Computed values

HSE06+D3 run on CuSi2BP4 [I-42m] finished: energy above competing phases = 34 meV/atom
r2SCAN+rVV10 run on magnesium indium selenide (MgIn2Se4) [R-3m] finished: net magnetic moment = 0.00 μB/atom
HSE06 run on Al2Be2MgN4 [P-3m1] (remark: without LO-TO splitting) finished: highest zone-center phonon frequency = 1029 cm-1
r2SCAN run on CaN4 [I4/mmm] finished: net magnetic moment = 0.00 μB/atom